Compound & Symmetry & System & Method & Remark & Result & observed \\
\hline
orthorhombic Y4S5O & P21212, #18 & - & MACE-MPA-0 (machine-learned potential) & - & bulk modulus 71 GPa & - \\
monoclinic Ga2AlP2As (010) & Cm, #8 & 5.9 Å film & PET-MAD-S 1.6 (machine-learned potential) & - & surface energy 0.9 J/m2 & - \\
manganese iron boride (MnFeB2) & - & (100)-cut slab, about 7 Å thick (on the ordered crystal's own axes), with Os for the outermost Fe & r²SCAN & - & net magnetic moment 0.9 μB/atom & - \\
orthorhombic manganese iridium silicide (MnIrSi) & Pnma, #62 & (010) surface plane, 3.9 Å film & GGA-PBE & - & work function 4.6 eV & - \\
Pt2SSe2Te & - & In substituting for Pt (next to 3 Se and 3 Te) in a sheet, 1 in 8 & PBE+D3(BJ) & - & lattice constant a 3.778 Å; height between the outermost atoms 7.838 Å; mean distance from the doped site to its 6 nearest neighbours 2.808 Å; change in area per atom 0.386 % & - \\
rock-salt niobium carbide (001) & - & 13.4 Å film & LDA & - & density of states within about 0.2 eV of the Fermi level 0.346 states/eV per atom & - \\
alpha-lead fluoride (001) & - & 3.8 Å film & r²SCAN & - & surface energy 0.2 J/m2 & - \\
low cristobalite (silica) & - & (001) surface plane, 5.3 Å film & GGA-PBEsol & - & ionization energy 7.9 eV & SiO2 (amorphous): ionisation energy = 9.4 eV \\
2H-LaBr2 & P63/mmc & Sc substituting for La, 1 in 8 & PBE+D3(BJ) & - & substitution energy 0.8 eV & - \\
zircon-type scandium arsenate & I41/amd, #141 & - & MACE-MPA-0 (machine-learned potential) & - & elastic constant C44 68.36 GPa; Poisson's ratio (Hill average) 0.301; longitudinal speed of sound in a polycrystal 7.334 km/s; transverse speed of sound in a polycrystal 3.912 km/s; elastic Debye temperature 566.5 K & - \\
monoclinic zinc tungstate (001) & P2/c, #13 & 7.5 Å film & GGA-PBEsol & - & electron affinity 4.7 eV & - \\
TaNbAsP & Imm2 & (100) surface, 6.7 Å film & GGA-PBEsol & - & mean distance to the nearest neighbour 2.472 Å; distance between the film's outermost nuclei 5.326 Å; shortest distance between two atoms 2.370 Å & - \\
triclinic Cd3Br4Cl2 & P-1, #2 & 2D form, 2 layers & HSE06@PBE & - & ionization energy 8.1 eV & - \\
trigonal CsSbP2O8 & P-3, #147 & neutral vacant O site (4-fold site), 36-atom cell, from the pure elements & SevenNet-l3i5 (machine-learned potential) & - & formation energy 3.6 eV & - \\
tetragonal bismuth oxyselenide (100) & I4/mmm, #139 & 7.7 Å film & GGA-PBE & - & electron affinity 3.7 eV & - \\
Ge2SbAuTe5 & P3m1 & Br substituting for Te (next to 6 Ge), 1 in 20 & GGA-PBE & - & substitution energy -0.7 eV & - \\
tetragonal tin disulfide (110) & I-42d, #122 & 11.7 Å film & HSE06@PBE & - & ionization energy 7.3 eV & SnS2 (P-3m1): ionisation energy = 6.44 eV (single crystal, 300 K, slight surface contamination, possible band bending, XPS) \\
cubic Mg-Ag compound MgAg (110) & Pm-3m, #221 & 9.1 Å film & LDA & - & mean distance to the nearest neighbour 2.784 Å; distance between the film's outermost nuclei 7.195 Å; shortest distance between two atoms 2.750 Å & - \\
WMo2S3Se3 & Cm & sheet, 1 layer & PET-OMAD-S+D3(BJ) (machine-learned potential) & - & cleavage energy 0.9 J/m2 & - \\
luzonite-type In0.25Ga0.75N & - & - & GGA-PBE & - & bulk modulus 156 GPa & - \\
TiTaSi4 & C2/m & (110) surface, 10.2 Å film & r²SCAN & - & work function 3.6 eV & - \\
chalcopyrite CuBS2 & - & Cl replacing S, 1 in 16 & PBE+D3 & doubtful & net spin moment of the cell 0.334 μB; largest spin moment on one atom 0.114 μB & - \\
monoclinic sodium hydrosulfide (001) & P21/m, #11 & 11.6 Å film & GGA-PBEsol & - & electron affinity 2.0 eV & - \\
orthorhombic chromium tantalate (100) & Cmmm, #65 & 12.9 Å film & vdW-DF-C09 & doubtful: it includes the strain energy of another functional's geometry & surface energy 1.9 J/m2 & - \\
hexagonal ordered Mg0.5Zn0.5O & P-6m2, #187 & - & r²SCAN & - & volume 11 Å³/atom & - \\
monoclinic In3Se2S & Cm, #8 & - & PET-OMat-S+D3(BJ) (machine-learned potential) & - & formation energy -0.5 eV/atom & - \\
tetragonal ordered Sc0.75In0.25N & P4/mmm, #123 & - & GGA-PBEsol & - & calculated smallest direct gap 0.244 eV & - \\
Ti3PtSi4 & Pm & Al substituting for Si (site 2 of 4), 12.5% Al & GGA-PBE & - & density of states within about 0.4 eV of the Fermi level 0.571 states/eV per atom & - \\
triclinic ordered Mg0.75Zn0.25Se0.75Te0.25 & P1, #1 & - & PET-OMat-S+D3(BJ) (machine-learned potential) & - & bulk modulus 47 GPa & - \\
rock-salt zirconium nitride & Fm-3m, #225 & S replacing N, 1 in 16 & GGA-PBEsol & - & density of states within about 0.4 eV of the Fermi level 0.320 states/eV per atom & - \\
hexagonal zirconium tungsten nitride (ZrWN2) & P-6m2, #187 & (11-20) surface plane, 7.3 Å film & GGA-PBEsol & doubtful: it includes the strain energy of another functional's geometry & surface energy 1.2 J/m2 & - \\
tetragonal iron & I4/mmm, #139 & substitutional Cu impurity, 1 in 32 & GGA-PBE & - & substitution energy 0.7 eV & - \\